Within r2SCAN, an O atom (bonded to 2 In and 2 Zn; 3.78 Å from the defect) at interstitial H (charge +1; as a hydroxyl; nearest metals Ga at 2.4 Å, In at 2.6 Å, Zn at 3.2 Å, Zn at 3.4 Å and Ga at 3.8 Å) in low-density amorphous InGaZnO4 (5.24 g/cm³) (remark: such values missed their lab check; a learned potential made the glass; the structure isn't a minimum in HSE06) is found to have a ¹⁷O quadrupole coupling C_Q (eQV_zz/h) of 2.21 MHz and a quadrupolar asymmetry of 0.74.